With r2SCAN meta-GGA, we obtain for SrAu₅Al₂ (space group Immm) a mean Bader basin volume V_Bader of Sr of 18.8 Å³, a mean Bader basin volume V_Bader of Au of 25.8 Å³ and a mean Bader basin volume V_Bader of Al of 7.4 Å³.
With r2SCAN meta-GGA, we obtain for LaCuSnS₃ (space group Pnma) a mean Bader basin volume V_Bader of La of 21.1 Å³, a mean Bader basin volume V_Bader of Cu of 13.1 Å³, a mean Bader basin volume V_Bader of Sn of 22.5 Å³ and a mean Bader basin volume V_Bader of S of 25.6 Å³.
With r2SCAN+rVV10, we obtain for K(NH₃)₂I (space group C2/c) a mean Bader basin volume V_Bader of K of 20.4 Å³, a mean Bader basin volume V_Bader of N of 18.9 Å³, a mean Bader basin volume V_Bader of H of 4.4 Å³ and a mean Bader basin volume V_Bader of I of 55.4 Å³.
Calculations on MgSO4·5H2O (space group P-1) with r2SCAN+rVV10 yield a mean Bader basin volume V_Bader of Mg of 4.6 Å³, a mean Bader basin volume V_Bader of H of 1.7 Å³, a mean Bader basin volume V_Bader of S of 3.5 Å³ and a mean Bader basin volume V_Bader of O of 16.6 Å³.
With r2SCAN+rVV10, we obtain for CrTa₂S₆ (space group C2/m) a mean Bader basin volume V_Bader of Cr of 12.9 Å³, a mean Bader basin volume V_Bader of Ta of 11.8 Å³ and a mean Bader basin volume V_Bader of S of 23.4 Å³.
With r2SCAN+rVV10, we obtain for KAuBrCl₂ (space group C2/m) a mean Bader basin volume V_Bader of K of 21.6 Å³, a mean Bader basin volume V_Bader of Au of 23.5 Å³, a mean Bader basin volume V_Bader of Br of 36.5 Å³ and a mean Bader basin volume V_Bader of Cl of 29.0 Å³.
Calculations on IrN2 (space group P21/c) with r2SCAN meta-GGA yield a mean Bader basin volume V_Bader of Ir of 12.0 Å³ and a mean Bader basin volume V_Bader of N of 7.7 Å³.
Calculations on Hf₂RhGe₂ (space group P4/mbm) with r2SCAN meta-GGA yield a mean Bader basin volume V_Bader of Hf of 14.7 Å³, a mean Bader basin volume V_Bader of Rh of 20.4 Å³ and a mean Bader basin volume V_Bader of Ge of 17.8 Å³.
With r2SCAN meta-GGA, we obtain for CsTlHfF₆ (space group P312) a mean Bader basin volume V_Bader of Cs of 38.7 Å³, a mean Bader basin volume V_Bader of Tl of 32.2 Å³, a mean Bader basin volume V_Bader of Hf of 9.8 Å³ and a mean Bader basin volume V_Bader of F of 18.3 Å³.
With r2SCAN meta-GGA, we obtain for Y₂Sc₅ (space group C2/m) a mean Bader basin volume V_Bader of Y of 27.0 Å³ and a mean Bader basin volume V_Bader of Sc of 27.8 Å³.
Calculations on ScMgAuGa (space group F4̄3m) with r2SCAN meta-GGA yield a mean Bader basin volume V_Bader of Sc of 11.4 Å³, a mean Bader basin volume V_Bader of Mg of 5.9 Å³, a mean Bader basin volume V_Bader of Au of 30.8 Å³ and a mean Bader basin volume V_Bader of Ga of 24.8 Å³.
Calculations on K₃Ce₂PaTe₆ (space group C2/m) with r2SCAN+rVV10 yield a mean Bader basin volume V_Bader of K of 22.4 Å³, a mean Bader basin volume V_Bader of Ce of 23.4 Å³, a mean Bader basin volume V_Bader of Pa of 24.7 Å³ and a mean Bader basin volume V_Bader of Te of 51.6 Å³.